First-principles data

formula & system & theory & result \\
\hline
first transition state in the aqueous cleavage of the Si-Si bond of SiHF2-SiH3 (a cluster model of silicon) by F⁻ & 3 further explicit waters, etchant at 1 mol/L, associative path; at this point: Si-F forms & B3LYP-D4/C-PCM & Si-Si distance (bond to the leaving group) 2.341 Å; magnitude of the imaginary frequency 32 cm-1; Si-F distance (forming bond) 3.032 Å; angle between the forming bond and the bond to the leaving group 62 degrees \\
second intermediate in the aqueous cleavage of the Si-Si bond of SiH-Si across the dimer of a nine-atom cage cut from Si(100) and capped with H (a cluster model of silicon) by OH⁻ & 3 further explicit waters, etchant at 1 mol/L, associative path; at this point: with the bond broken and a new group on the center & B3LYP-D4/C-PCM & Si-Si distance (bond to the leaving group) 4.001 Å; Si-O distance (new bond) 1.682 Å; angle between the new bond and the bond to the leaving group 51 degrees \\